monoclinic HfO2, Si–S complex (SiHf–SO), charge +1, spin 1/2, on the O site with 4 Hf at a mean 2.20 Å, about C1 symmetry, nucleus: S with 1 Si at 2.18 Å, 1 O at 2.35 Å and 3 Hf at 2.57 to 2.76 Å, part of the defect and with the most spin | HSE06 (remark: this charge is never the stable one; the isotropic part lacks core polarization) | smallest-magnitude principal component of A(³³S) -18.0 MHz | ³³S A-tensor eigenvalue with the middle absolute value -18.6 MHz | ³³S principal hyperfine coupling constant of largest magnitude 138 MHz